First-principles data

rVV10 gives zirconium titanium selenide (ZrTiSe4) [#10] (under uniaxial strain of -2% in the [010] direction) a density of states within about 0.2 eV of the Fermi level of 0.218 states/eV per atom, an energy relative to the unstrained cell of 3.037 meV/atom and a uniaxial stress, positive in tension of -1.940 GPa.
DFT-r2SCAN predicts that the Mg-Y compound Mg5Y [#12] has a shortest distance from Mg to another atom of 3.005 Å.
WC gives potassium thallium gold iodide (KTlAu2I4) [#23] (-3.6% (010) biaxial strain) a calculated smallest direct gap of 2.523 eV.
r2SCAN+D3(BJ) gives C12H12N2S2 [#2] (at 3 GPa) a mean electron effective mass of 1.03 m_e.
DFT-HSE06 predicts that Cd4Sn4S2Te5Se [#10] has a calculated band gap of 0.00 eV.
DFT-HSE06 predicts that Ga5N2P2As [Imm2] (+2% uniaxial strain along [010], other dimensions held) has a calculated smallest direct gap of 1.236 eV.
DFT-r2SCAN predicts that the Mo-Co-Ir compound Mo12Co3Ir [#202] has a volume of 14.7 Å³/atom.
DFT-PBEsol gives scandium yttrium gallium nitride (Sc3Y2Ga2N7) [#160] (+2.4% (0001) biaxial strain) a volume of 12.0 Å³/atom.
PET-OMat-S (machine-learned potential) gives the Ta-W-Mo-Co compound TaW2Mo3Co7 [#160] a formation energy of -0.06 eV/atom.
B1WC gives SbGaBr6 [#148] a calculated band gap of 2.22 eV.
GFN1-xTB (tight binding) gives the V-Nb compound VNb7 [#123] a bulk modulus of 124 GPa.
DFT-r2SCAN gives Nb4Ga2GeC [#164] a calculated band gap of 0.00 eV.
r2SCAN+D3(BJ) gives SbCl5 [P21/c] (at 4 GPa) (remark: doubtful: two programs disagree under rVV10) a hole mass (harmonic mean over directions) of 2.072 m_e.
DFT-PBEsol gives chalcopyrite copper aluminium ditelluride a hole mass (harmonic mean over directions) of 0.246 m_e.
PBEsol+DMFT predicts that the Fe-Ni-Ag compound FeNi3Ag [#63] has a largest lasting moment of a d shell in the paramagnet of 2.625 μB and a largest instantaneous moment of a d shell of 2.797 μB.
DFT-r2SCAN predicts that gallium bismuth nitride (Ga4Bi3N) [#221] has a bulk modulus of 60 GPa.